monoclinic hafnia, S_O–N_i pair by hybrid DFT (HSE06) (remark: S_O–N_i(+8) may not be converged; S_O–N_i can rearrange into a lower defect; a level of S_O–N_i may be missing; shallow levels aren't counted) -> most positive stable charge state 8 e